DFT results

r2SCAN+D3(BJ) predicts that SnPtSe4 (P2/m) (+1% biaxial strain in the (100) plane, other dimensions held) has a strain energy of 2.515 meV atom⁻¹ and an average in-plane stress (tensile positive) of 1.724 GPa.
DFT-PBE predicts that orthorhombic IrMoO5 (Amm2, no. 38) ((001) in-plane biaxial strain of +4.5%) (remark: doubtful) has a strain energy of 76.07 meV atom⁻¹.
MACE-MPA-0 (machine-learned potential) predicts that Zn3O4 (Fd-3m) (+2.4% biaxial strain in the (111) plane, other dimensions held) has a strain energy of 10.53 meV atom⁻¹ and an average in-plane stress (tensile positive) of 5.987 GPa.
PET-OMAD-S (machine-learned potential) predicts that a two-dimensional crystal of NbSSe (strained +0.75% along both in-plane axes) has a strain energy of 1.196 meV atom⁻¹ and a mean in-plane stress (σxx + σyy)/2 (negative in compression) of 0.774 N/m.
SevenNet-0 (machine-learned potential) gives InAlO3 (R3c) (+0.75% biaxial strain in the (0001) plane) a strain energy of 1.455 meV atom⁻¹ and an average in-plane stress (tensile positive) of 2.917 GPa.
PET-OMat-S (machine-learned potential) gives Sc4InAl3N8 (C2/m) (+0.5% uniaxial strain along [100]) a strain energy of 0.204 meV atom⁻¹ and a longitudinal stress in uniaxial tension (+) or compression (−) of 1.224 GPa.
PET-MAD-S 1.6+D3(BJ) (machine-learned potential) gives trigonal In2Ga2SSe3 (P3m1, no. 156) ((0001) in-plane biaxial strain of +1%) a strain energy of 1.597 meV atom⁻¹ and an average in-plane stress (tensile positive) of 0.966 GPa.
r2SCAN+D3(BJ) predicts that orthorhombic Ag5PS4I2 (Amm2, no. 38) ((001) in-plane biaxial strain of +2%) has a strain energy of 2.733 meV atom⁻¹ and an average in-plane stress (tensile positive) of 0.929 GPa.
PET-OMAD-S (machine-learned potential) predicts that orthorhombic Ti2SeS (Imm2, no. 44) ((100) in-plane biaxial strain of -0.75%) has a strain energy of 1.613 meV atom⁻¹ and an average in-plane stress (tensile positive) of -2.221 GPa.
DFT (r2SCAN) gives monoclinic InGaO3 (Cm, no. 8) (+1% axial strain in the [010] direction) (remark: doubtful: it includes the strain energy of another functional's geometry) a strain energy of 1.207 meV atom⁻¹.
PET-OMAD-S (machine-learned potential) predicts that Pt2NiCu9 (P4/mmm) (+3.6% shear strain between [001] and [100]) has a strain energy of 4.373 meV atom⁻¹ and a shear stress of 3.258 GPa.
GFN1-xTB (tight binding) predicts that WMo3S8 (Cm) (+0.5% uniaxial strain along [001]) (remark: doubtful: it relaxed to a cell whose proportions differ from the given one's by over 8%) has a strain energy of 0.206 meV atom⁻¹ and a longitudinal stress in uniaxial tension (+) or compression (−) of 0.748 GPa.
PET-MAD-S 1.6+D3(BJ) (machine-learned potential) predicts that rhombohedral Bi3SbSe3Te3 (R3m, no. 160) ([11-20]–[1-100] shear strain: +3%) has a strain energy of 2.064 meV atom⁻¹ and a shear stress of 0.706 GPa.
DFT-PBEsol gives orthorhombic Na3BiO4 (Cmmm, no. 65) ((001) in-plane biaxial strain of -2.4%) a strain energy of 7.248 meV atom⁻¹ and an average in-plane stress (tensile positive) of -3.555 GPa.
DFT-PBEsol predicts that AgCuSe (Cmcm) (+5.4% shear strain between [001] and [100]) has a strain energy of 2.464 meV atom⁻¹ and a shear stress of 0.777 GPa.
rigid-ion Morse (force field) gives TiSi2O6 (C222) (-2% biaxial strain in the (001) plane) a strain energy of 4.676 meV atom⁻¹ and an average in-plane stress (tensile positive) of -2.431 GPa.
r2SCAN+D4 gives trigonal tellurium (+1% axial strain in the [1-100] direction) a strain energy of 0.130 meV atom⁻¹ and a longitudinal stress in uniaxial tension (+) or compression (−) of 0.161 GPa.
DFT-PBEsol gives monoclinic Sc5Al2N7 (C2/m, no. 12) ((001) in-plane biaxial strain of -0.5%) a strain energy of 0.969 meV atom⁻¹ and an average in-plane stress (tensile positive) of -2.514 GPa.
PET-OMAD-S (machine-learned potential) gives trigonal NbMoN2 (P-3m1, no. 164) ((11-20) in-plane biaxial strain of +3%) a strain energy of 37.99 meV atom⁻¹ and an average in-plane stress (tensile positive) of 19.61 GPa.
PET-MAD-S 1.6 (machine-learned potential) gives Y6ScInN8 (C2/m) (+2.4% uniaxial strain along [001], other dimensions held) a strain energy of 7.493 meV atom⁻¹ and a longitudinal stress in uniaxial tension (+) or compression (−) of 6.967 GPa.
DFT-PBE gives CePbAl2O6 (R32) (-3.6% biaxial strain in the (0001) plane, other dimensions held) a strain energy of 44.92 meV atom⁻¹ and an average in-plane stress (tensile positive) of -18.88 GPa.
PET-OMAD-S (machine-learned potential) gives hexagonal MoP (molybdenum phosphide) (P63/mmc, no. 194) (+3% axial strain along [1-100] at fixed cross-section) a strain energy of 11.09 meV atom⁻¹ and a longitudinal stress in uniaxial tension (+) or compression (−) of 8.180 GPa.
PET-OMat-S (machine-learned potential) predicts that monoclinic ZrTiSi2 (P21/m, no. 11) ((100) in-plane biaxial strain of -3%) has a strain energy of 29.42 meV atom⁻¹ and an average in-plane stress (tensile positive) of -9.937 GPa.
DFT-PBEsol gives Zr3Ge3N8 (R3) (+2% biaxial strain in the (0001) plane, other dimensions held) a strain energy of 6.420 meV atom⁻¹ and an average in-plane stress (tensile positive) of 3.732 GPa.
PET-OMAD-S (machine-learned potential) predicts that tetragonal MgZnO2 (P-4m2, no. 115) ([100]–[001] shear strain: +4.5%) has a strain energy of 4.869 meV atom⁻¹ and a shear stress of 2.908 GPa.
SevenNet-l3i5 (machine-learned potential) predicts that NaCl-type lanthanum arsenide ((001) in-plane biaxial strain of +3%) has a strain energy of 23.47 meV atom⁻¹ and an average in-plane stress (tensile positive) of 3.961 GPa.
GFN1-xTB (tight binding) gives Ga4AlP2As3 (R3m) (-1% biaxial strain in the (0001) plane) a strain energy of 1.957 meV atom⁻¹ and an average in-plane stress (tensile positive) of -1.399 GPa.
PET-OMat-S (machine-learned potential) predicts that orthorhombic PtNi5 (Pmmm, no. 47) (-1% axial strain in the [001] direction) has a strain energy of 0.800 meV atom⁻¹ and a longitudinal stress in uniaxial tension (+) or compression (−) of -2.277 GPa.
PBE+D3(BJ) predicts that W3MoS8 (P-6m2) (-1.5% biaxial strain in the (0001) plane) has a strain energy of 7.854 meV atom⁻¹ and an average in-plane stress (tensile positive) of -4.734 GPa.
DFT (r2SCAN) gives tetragonal yttrium oxychloride (P4/nmm, no. 129) ([001]–[100] shear strain: +1.12%) a strain energy of 0.202 meV atom⁻¹ and a shear stress of 0.344 GPa.
PET-OMAD-S (machine-learned potential) gives hexagonal Rb2CdHfSe4 (P-6m2, no. 187) ((0001)-plane biaxial strain: +1.5%, cell clamped out of plane) a strain energy of 3.667 meV atom⁻¹ and an average in-plane stress (tensile positive) of 1.164 GPa.
SevenNet-l3i5 (machine-learned potential) gives tetragonal Ga3B2N5 (I-4m2, no. 119) ([001]–[110] shear strain: +1.5%) a strain energy of 0.974 meV atom⁻¹ and a shear stress of 2.267 GPa.